HSE06-D3//r2SCAN+rVV10 gives thiophene adsorbed on amorphous SiO2 with 2.1 OSiMe3 and 2.1 OH per nm² (coverage 0.69 per nm², intact) (remark: not checked against measurements; one small patch, and a learned potential made the glass; the surface is metastable, as it has a lower form) a binding energy to the surface (negative if bound) of -0.57 eV.